First-principles data

Ag(C$_4$H$_4$N$_2$)(NO$_2$) (space group C2/c) by r²SCAN+rVV10 -> main component V$_{zz}$ of the EFG tensor at Ag 20.2 ×10²¹ V/m², quadrupole asymmetry parameter for silver 0.39, main component V$_{zz}$ of the EFG tensor at O -17.9 ×10²¹ V/m², quadrupole asymmetry parameter for oxygen 0.64, absolute value of eQV_zz/h at the oxygen nucleus 11.1 MHz, frequency of the uppermost O NQR line 3.12 MHz
SnRh$_2$La (space group P6$_3$/mmc) by r²SCAN -> volume per atom 21 Å3/atom
NiMgSi$_2$ (space group P2$_1$/m) by r²SCAN -> absorption cross section per particle volume (C$_{abs}$/V) for a small sphere immersed in water, 400 to 700 nm 13 μm²/μm³, absorption cross section per particle volume (C$_{abs}$/V) for a small sphere immersed in water, 700 to 1350 nm 7.6 μm²/μm³
Rh$_5$Mn$_2$SiB$_2$ (space group P4/mbm) by r²SCAN -> first-neighbor distance r(Rh–B) 2.15 Å, first-neighbor distance r(Rh–Si) 2.49 Å, first-neighbor distance r(Mn–B) 2.59 Å